First-principles data

We ran PET-MAD-S 1.6 (machine-learned potential) on Ga substituting for Si in CrB-type CaSi [Cmcm] (1 in 16) and found that its substitutional energy is 0.08 eV.
When Zr substituting for Hf in HfMo2 [Fd-3m] (1 in 8) is calculated with PET-OMat-S (machine-learned potential), the substitutional energy is 0.08 eV.
We ran SCAN on the point defect Ta_Zr (site 2 of 2) in ZrSnSSe3 [Cm] (1 out of 6) (remark: doubtful: it includes the strain energy of another functional's geometry) and found that its substitutional energy is 2.39 eV.
When the point defect Bi_Ge (site 2 of 2) in HfZrGe2O8 [I-4] (1 out of 4) is calculated with DFT (PBE) (remark: doubtful: it includes the strain energy of another functional's geometry), the substitutional energy is 3.46 eV.
We ran r2SCAN meta-GGA on the point defect La_Y in C15 YAl2 (1 out of 8) and found that its substitutional energy is 0.38 eV.
We ran PET-MAD-S 1.6 (machine-learned potential) on V substituting for Ti in HfTiSi2 [R-3m] (1 in 8) (remark: doubtful: it relaxed to a cell whose proportions differ from the given one's by over 8%) and found that its substitutional energy is 0.92 eV.
When F substituting for O (next to 2 Nb) in Ba2ZrNbO6 [P4/mmm] (1 in 24) is calculated with SevenNet-0 (machine-learned potential), the substitutional energy is 0.63 eV.
We ran SevenNet-l3i5+D3(BJ) (machine-learned potential) on the point defect Se_S (site 1 of 3) in Bi4S3Te3 [Cm] (1 out of 9) and found that its substitutional energy is 0.20 eV.